First-principles data

compound & space group & functional & result \\
\hline
CrRuRh4 & C2/m & r²SCAN & nearest neighbours (Rh–Rh) 2.64 Å; nearest neighbours (Cr–Rh) 2.66 Å; nearest neighbours (Ru–Rh) 2.66 Å \\
BaMnB$_{2}$O$_{6}$ & R-3, no. 148 & r²SCAN+U & nearest neighbours (B–O) 1.38 Å; nearest neighbours (Mn–O) 1.90 Å; nearest neighbours (Ba–O) 2.70 Å \\
La5Si3N & I4/mcm & r²SCAN & nearest neighbours (La–N) 2.36 Å; nearest neighbours (Si–Si) 2.53 Å; nearest neighbours (La–Si) 3.15 Å \\
Ag7PbF12 & Cm & r²SCAN & nearest neighbours (Ag–F) 2.11 Å; nearest neighbours (Pb–F) 2.38 Å \\
MoTa$_{2}$B$_{6}$ & P6/mmm, no. 191 & r²SCAN & nearest neighbours (B–B) 1.76 Å; nearest neighbours (Mo–B) 2.43 Å; nearest neighbours (Ta–B) 2.43 Å \\
Cs2BeGeSe4 & Fddd & r²SCAN+rVV10 & nearest neighbours (Be–Se) 2.28 Å; nearest neighbours (Ge–Se) 2.35 Å; nearest neighbours (Cs–Se) 3.67 Å \\
FeCoLaCaO$_{6}$ & Pc, no. 7 & r²SCAN+U & nearest neighbours (Co–O) 1.90 Å; nearest neighbours (Fe–O) 1.97 Å; nearest neighbours (Ca–O) 2.38 Å; nearest neighbours (La–O) 2.42 Å \\
LuGeO$_{3}$Cl & C2/m, no. 12 & r²SCAN & nearest neighbours (Ge–O) 1.82 Å; nearest neighbours (Lu–O) 2.13 Å; nearest neighbours (Lu–Cl) 2.78 Å \\
YbKS$_{2}$ & R-3m, no. 166 & r²SCAN & nearest neighbours (Yb–S) 2.73 Å; nearest neighbours (K–S) 3.19 Å \\
Sr2Mg3Au4Al & P-4m2 & r²SCAN & nearest neighbours (Mg–Au) 2.65 Å; nearest neighbours (Au–Al) 2.66 Å; nearest neighbours (Sr–Au) 3.43 Å \\
C9H10CuN6O & P-1 & r²SCAN+rVV10 & nearest neighbours (C–H) 1.08 Å; nearest neighbours (N–N) 1.15 Å; nearest neighbours (C–O) 1.28 Å; nearest neighbours (C–N) 1.30 Å; nearest neighbours (Cu–N) 1.92 Å \\
MnMgCaO$_{4}$F & C2/c, no. 15 & r²SCAN+U & nearest neighbours (Mn–O) 1.69 Å; nearest neighbours (Mg–F) 1.90 Å; nearest neighbours (Ca–F) 2.25 Å \\
CuHgSCl & Pbam & r²SCAN+rVV10 & nearest neighbours (Cu–S) 2.22 Å; nearest neighbours (Cu–Cl) 2.26 Å; nearest neighbours (Hg–S) 2.39 Å \\
Sn$_{2}$Sr$_{6}$NS & Fm-3m, no. 225 & r²SCAN+rVV10 & nearest neighbours (Sr–N) 2.55 Å; nearest neighbours (Sr–S) 2.85 Å; nearest neighbours (Sr–Sn) 3.82 Å \\
BaSbSe2F & P4/nmm & r²SCAN+rVV10 & nearest neighbours (Sb–Se) 2.52 Å; nearest neighbours (Ba–F) 2.62 Å \\
Mn$_{5}$NiCl$_{12}$ & C2/m, no. 12 & r²SCAN+U+rVV10 & nearest neighbours (Ni–Cl) 2.43 Å; nearest neighbours (Mn–Cl) 2.53 Å \\
PaRbCl$_{14}$ & P1, no. 1 & r²SCAN+rVV10 & nearest neighbours (Cl–Cl) 2.06 Å; nearest neighbours (Pa–Cl) 2.54 Å; nearest neighbours (Rb–Cl) 3.39 Å \\
LiMnCrO4 & Imma & r²SCAN+U & nearest neighbours (Mn–O) 1.90 Å; nearest neighbours (Li–O) 1.91 Å; nearest neighbours (Cr–O) 1.98 Å \\
DyTlSiS$_{4}$ & P2$_{1}$/m, no. 11 & r²SCAN+rVV10 & nearest neighbours (Si–S) 2.10 Å; nearest neighbours (Dy–S) 2.74 Å; nearest neighbours (Tl–S) 3.14 Å \\
Rh$_{5}$Hf$_{2}$Sc & Pbam, no. 55 & r²SCAN & nearest neighbours (Sc–Rh) 2.62 Å; nearest neighbours (Hf–Rh) 2.67 Å \\
AuRb$_{4}$OI & Cmcm, no. 63 & r²SCAN+rVV10 & nearest neighbours (Rb–O) 2.68 Å; nearest neighbours (Rb–Au) 3.61 Å; nearest neighbours (Rb–I) 3.62 Å \\
MnGeON & P4/nmm & r²SCAN+rVV10 & nearest neighbours (Mn–N) 1.92 Å; nearest neighbours (Ge–O) 2.08 Å \\
V$_{6}$Ge$_{2}$P & P-62m, no. 189 & r²SCAN & nearest neighbours (V–P) 2.33 Å; nearest neighbours (V–Ge) 2.54 Å \\
C$_{7}$H$_{7}$CuINO & P2$_{1}$2$_{1}$2$_{1}$, no. 19 & r²SCAN+rVV10 & nearest neighbours (H–C) 1.08 Å; nearest neighbours (C–O) 1.22 Å; nearest neighbours (N–C) 1.34 Å; nearest neighbours (C–C) 1.38 Å; nearest neighbours (N–Cu) 2.00 Å; nearest neighbours (Cu–I) 2.62 Å \\
Mo$_{3}$Nb & P4/mmm, no. 123 & r²SCAN & nearest neighbours (Mo–Mo) 2.76 Å; nearest neighbours (Nb–Mo) 2.76 Å \\
BaSbTeO6 & P312 & r²SCAN & nearest neighbours (Sb–O) 2.00 Å; nearest neighbours (Te–O) 2.06 Å; nearest neighbours (Ba–O) 2.73 Å \\
Ga$_{3}$Mn$_{2}$Cr$_{4}$C$_{3}$ & C2/c, no. 15 & r²SCAN & nearest neighbours (Cr–C) 1.97 Å; nearest neighbours (Mn–C) 2.04 Å; nearest neighbours (Mn–Ga) 2.62 Å \\
TbPt2Sn & P63/mmc & r²SCAN & nearest neighbours (Pt–Sn) 2.74 Å; nearest neighbours (Tb–Pt) 3.00 Å \\
AgCeKTe$_{4}$ & Pmmn, no. 59 & r²SCAN+rVV10 & nearest neighbours (Ag–Te) 2.85 Å; nearest neighbours (Te–Te) 3.16 Å; nearest neighbours (Ce–Te) 3.28 Å; nearest neighbours (K–Te) 3.47 Å \\
YScRh2Ga4 & Amm2 & r²SCAN & nearest neighbours (Ga–Ga) 2.53 Å; nearest neighbours (Rh–Ga) 2.55 Å; nearest neighbours (Y–Rh) 2.78 Å; nearest neighbours (Sc–Rh) 2.79 Å \\
SnNi$_{9}$Zr$_{2}$ & P4/mmm, no. 123 & r²SCAN & nearest neighbours (Ni–Ni) 2.61 Å; nearest neighbours (Ni–Sn) 2.61 Å; nearest neighbours (Zr–Ni) 2.62 Å \\
SnAu$_{4}$Sr$_{5}$ & P4/mmm, no. 123 & r²SCAN & nearest neighbours (Sr–Au) 3.28 Å; nearest neighbours (Sr–Sn) 3.48 Å \\